First-principles data

With HSE06 on r2SCAN geometries, we obtain for a Ga atom (bonded to 4 O; 3.51 Å from the defect) at interstitial H (charge +1; as a hydroxyl; nearest metals Ga at 2.5 Å, Zn at 2.5 Å, Zn at 2.5 Å, Zn at 2.6 Å and Ga at 3.0 Å) in amorphous form of InGaZnO4 (remark: such values missed their lab check; a learned potential made the glass) a ⁷¹Ga NMR quadrupolar coupling parameter C_Q of 9.9 MHz.